compound, space group, theory, result, experiment
SrLu2O4, Pnma, r2SCAN shifted to the HSE06 gap, "E_onset (direct absorption, α = 1/μm) 5.94 eV; calculated absorption onset energy minus bandgap 0.64 eV; E_onset (direct absorption, α = 10/μm) 6.34 eV; direct absorption coefficient at 589 nm 0.00 per μm; ideal solar cell efficiency for a 0.5 μm thick absorber with direct absorption only 0.0 %", -
Rb₂CsTe₂, "Cmcm, No. 63", r2SCAN+rVV10, D(EF) 0.071 per eV per atom, -
TaFeNaSe₃, "P2₁/m, No. 11", DFT (r2SCAN), highest spin moment in any atom-centred sphere 2.73 μ_B, -
Ga₂AgIrBa, "P4/mmm, No. 123", DFT (r2SCAN), "bare plasma frequency ωpl 2.73 eV; root mean square (RMS) electron velocity on the Fermi surface 4.88 ×10⁵ m/s; ρλ 39.5 ×10⁻¹⁶ Ω m²; ωp,min 2.20 eV; largest intraband plasma frequency 2.96 eV; ρλ product along the best axis 35.3 ×10⁻¹⁶ Ω m²", -
Zn₆PdRhBa₂, "Fm3̄m, No. 225", DFT (r2SCAN), highest Zn NQR frequency 11.4 MHz, -
wurtzite magnesia, "P6₃mc, No. 186", hybrid DFT (HSE06), calculated direct gap Eg^dir 5.15 eV; calculated band gap with SOC 5.15 eV, "MgO (Fm-3m): band gap 8.0 eV (probably optical gap); MgO (rock salt, Fm-3m): band gap 7.7 eV"
PdLa₂Si, "P2₁/m, No. 11", DFT (r2SCAN), La 5d PDOS at EF (states/eV/La atom) 0.67; La 4f PDOS at EF (states/eV/La atom) 0.079; Pd 4d PDOS at EF (states/eV/Pd atom) 0.15; Si 3p PDOS at EF (states/eV/Si atom) 0.31, -
PtFe₄W, "F4̄3m, No. 216", DFT (r2SCAN), stiffness matrix element C11 295 GPa; stiffness matrix element C12 160 GPa; stiffness matrix element C44 131 GPa, -
C₁₁H₁₅CuN₃O₅, "P1̄, No. 2", r2SCAN+rVV10, effective mass of holes in a direction inclined at 3° to [110] 12 m0, -
TiMnZnS₄, "Imma, No. 74", DFT (r2SCAN), distance between the nearest zinc and sulfur atoms 2.31 Å; distance between the nearest titanium and sulfur atoms 2.44 Å; distance between the nearest manganese and sulfur atoms 2.46 Å, -
AcLaK₂Te₄, "P2/m, No. 10", r2SCAN+rVV10, E_above_hull 3 meV per atom; cohesive energy 4.24 eV per atom; density 5.01 g/cm^3; energy of formation including the spin-orbit interaction -1.744 eV per atom, -
BiZn₄Ag₈, "I4/mmm, No. 139", DFT (r2SCAN), reflectance (λ = 450 nm) 69 %; reflectance (λ = 550 nm) 66 %; reflectance (λ = 633 nm) 65 %; reflectance (λ = 650 nm) 63 %, -
In₅NbZr₆, "Cmmm, No. 65", DFT (r2SCAN), Zr 4d PDOS at EF (states/eV/Zr atom) 0.89; Nb 4d PDOS at EF (states/eV/Nb atom) 0.75; In 5s PDOS at EF (states/eV/In atom) 0.014; In 5p PDOS at EF (states/eV/In atom) 0.21, -
Rh₂ZrSr, "P4/mmm, No. 123", DFT (r2SCAN), mean atomic volume 20.3 A^3/atom, -
ytterbium dialuminide, "Fd3̄m, No. 227", DFT (r2SCAN), Yb 5d electron count per atom (filled states) 2.0; occupied Yb 5d band centre relative to EF -2.69 eV; Yb 4f electron count per atom (filled states) 13.7; occupied Yb 4f band centre relative to EF -0.36 eV; Al 3p electron count per atom (filled states) 2.1; occupied Al 3p band centre relative to EF -3.09 eV, -
ZnGa4As4S, R3m, DFT (r2SCAN), "bulk-to-shear modulus ratio 1.61; P-wave velocity VP 5.12 km s⁻¹; speed of sound (transverse waves) 2.99 km s⁻¹; mean sound velocity vm 3.31 km s⁻¹; Debye temperature TD 351 K; κph,min 0.78 W m-1 K-1", -